Simulation summary

DFT (r2SCAN) predicts that a (118) slab of Sn6ZnMg5Sb12 [I-4] (remark: may be polar) has a specific surface energy of 0.56 J m-2.

r2SCAN+rVV10 gives the (100) surface of Cd4SbP3 [P21] a specific surface energy of 0.65 J m-2.

r2SCAN+rVV10 gives a (0001) slab of Mg3H4O [R-3m] a specific surface energy of 0.10 J m-2.

DFT (r2SCAN) predicts that a (211) slab of AlGaZnO4 [Imma] (remark: may be polar) has a specific surface energy of 1.73 J m-2.

DFT (r2SCAN) predicts that the (011) surface of BeSiP2 [Pna21] has a specific surface energy of 1.24 J m-2.

DFT (r2SCAN) gives a (100) slab of W2Si3O12 [Pbcn] a specific surface energy of 1.15 J m-2.

DFT (r2SCAN) gives a (100) slab of CoSb3 [Im-3] (non-spin-polarized) (remark: may be polar) a specific surface energy of 0.92 J m-2.

DFT (r2SCAN) predicts that the (0001) surface of Be3Si2 [P-3] has a specific surface energy of 1.10 J m-2.

DFT (r2SCAN) gives a (10-10) slab of Sn2Mg6Sb [P-3m1] a specific surface energy of 0.43 J m-2.

r2SCAN+rVV10 predicts that a (10-12) slab of Ge2SbO6 [P-31m] has a specific surface energy of 0.57 J m-2.

DFT (r2SCAN) gives the (100) surface of Y5Si2Sb2 [Cmce] a specific surface energy of 0.71 J m-2.

DFT (r2SCAN) gives a (001) slab of Al2SrO4 [C2] a specific surface energy of 1.31 J m-2.

DFT-PBEsol predicts that a (001) slab of La2Si2N4S [P21] (remark: may be polar) has a specific surface energy of 1.74 J m-2.

DFT (r2SCAN) predicts that a (110) slab of SnSe [P213] has a specific surface energy of 0.21 J m-2.

When Ge (Fd-3m) is measured, the surface energy is 1.06 J/m² ({111} implied). DFT (r2SCAN) gives the (100) surface of diamond-cubic Ge [Fd-3m] a specific surface energy of 1.10 J m-2.

DFT (r2SCAN) gives the (110) surface of MgZnS2 [I-42d] a specific surface energy of 0.61 J m-2.

DFT (r2SCAN) gives a (10-12) slab of Ti4GeB2N2 [P-6m2] a specific surface energy of 2.15 J m-2.

DFT (r2SCAN) predicts that a (10-12) slab of MoSi2 [P6222] has a specific surface energy of 2.28 J m-2.

DFT (r2SCAN) predicts that a (01-12) slab of Tl6TeO12 [R-3] has a specific surface energy of 0.72 J m-2.

DFT-PBEsol predicts that a (10-1) slab of Cr3VB8 [Pm] (non-spin-polarized) has a specific surface energy of 2.90 J m-2.

r2SCAN+rVV10 predicts that a (001) slab of MgKSb [P4/nmm] has a specific surface energy of 0.22 J m-2.

DFT (r2SCAN) predicts that the (10-2) surface of LaAgTi2O6 [Pc] has a specific surface energy of 1.15 J m-2.

r2SCAN+rVV10 gives a (230) slab of TaAg3S4 [Pmn21] (remark: perhaps lowered by a distortion) a specific surface energy of 0.33 J m-2.

DFT (r2SCAN) predicts that the (11-26) surface of TaBe3 [R-3m] has a specific surface energy of 3.05 J m-2.

r2SCAN+rVV10 predicts that the (0001) surface of Bi2SnTe4 [R-3m] has a specific surface energy of 0.14 J m-2.

DFT (r2SCAN) gives a (001) slab of AlLuO3 [Pnma] a specific surface energy of 1.88 J m-2.

DFT-PBEsol gives a (321) slab of AgPd7Ca8 [Pm-3m] a specific surface energy of 0.82 J m-2.

DFT (r2SCAN) gives a (0001) slab of MgSi7C7 [P3m1] (remark: may be polar) a specific surface energy of 1.90 J m-2.

DFT (r2SCAN) predicts that a (110) slab of Re6Ba4O19 [I23] has a specific surface energy of 0.96 J m-2.

DFT (r2SCAN) gives a (211) slab of PdMgAs [I4/mmm] a specific surface energy of 0.40 J m-2.

DFT (r2SCAN) gives a (211) slab of GaNi12Co3 [Im-3m] a specific surface energy of 2.40 J m-2.

DFT (r2SCAN) predicts that a (20-21) slab of Ti3N [P6322] has a specific surface energy of 2.51 J m-2.